Computed values

CuAu-type In0.5Ga0.5As, Ge at the As position, Ge doping level: 6.25% by PBE → lattice constant a 4.211 Å, lattice constant c 6.011 Å, mean distance from the doped site to its 4 nearest neighbours 2.551 Å, change in volume per atom 0.075 %
MoRuSi (110) (No. 216), 4.1 Å slab by PBEsol → density of states within about 0.2 eV of the Fermi level 0.913 states/eV per atom
Si6Ge5Sn (No. 156), neutral Si-site vacancy (site 2 of 6), 36-atom supercell by r²SCAN → mean outward shift of the defect site's first shell of neighbours -0.544 Å, largest shift of a host atom 2.063 Å
ordered Sn0.2Si0.8C (No. 156) by PET-OMat-S (machine-learned potential) → elastic constant C44 135.9 GPa
Mn2IrGe (No. 216), Sn at the Ge position, 1 out of 8 by r²SCAN → density of states within about 0.4 eV of the Fermi level 0.821 states/eV per atom, spin polarisation near the Fermi level -40.30 %, net spin moment of the cell 56.19 μB, largest spin moment on one atom 3.430 μB
ordered TiGa0.25Al0.75 (No. 47), Zr at the Ti position, 1 out of 16 by AM05 (remark: doubtful: it includes the strain energy of another functional's geometry) → substitution energy 0.05 eV
LaAsO3 (No. 11) by PBE → theoretical smallest direct gap 2.669 eV
TiSi (Cmmm) by r²SCAN → density of states within about 0.2 eV of the Fermi level 0.523 states/eV per atom, mean Fermi velocity 4.884 10⁵ m/s
Cs2WCl6, (110) film, about 7 Å thick, with I for the outermost Cl by HSE06 → theoretical band gap 0.32 eV
tetragonal Be12Ti, neutral Ti-site vacancy, supercell of 52 atoms, under beryllium-rich conditions by SevenNet-0 (machine-learned potential) → formation energy 1.31 eV
ordered Hf0.75Ti0.25C (11-20) (No. 166), 4.8 Å slab by LDA → mean distance to the nearest neighbour 2.180 Å, distance between the film's outermost nuclei 3.140 Å, shortest distance between two atoms 2.103 Å
Na2BiSbO4 (100) (No. 5), 14.7 Å slab by PBE → ionization energy 5.52 eV